First-principles data

Q: What does a calculation of effective masses (r²SCAN on HSE06's structure, without spin-orbit coupling) give for monoclinic Li14Cd4O9 (space group C2/m)?
A: The direction-averaged effective mass of electrons or holes, whichever is heavier (r2SCAN) is 0.73 m₀.

Q: What does a calculation of effective masses (r²SCAN on HSE06's structure, without spin-orbit coupling) give for NaCuZrSe3 (space group Pnma)?
A: The direction-averaged effective mass of electrons or holes, whichever is heavier (r2SCAN) is 0.98 m₀.

Q: What does a calculation of effective masses (r²SCAN on HSE06's structure, without spin-orbit coupling) give for trigonal CuZn4PS3 (space group P3m1)?
A: The direction-averaged effective mass of electrons or holes, whichever is heavier (r2SCAN) is 0.28 m₀.

Q: What does a calculation of effective masses (r²SCAN on HSE06's structure, without spin-orbit coupling) give for tetragonal Sr3PbSe2S2 (space group I4/mmm)?
A: The direction-averaged effective mass of electrons or holes, whichever is heavier (r2SCAN) is 0.25 m₀.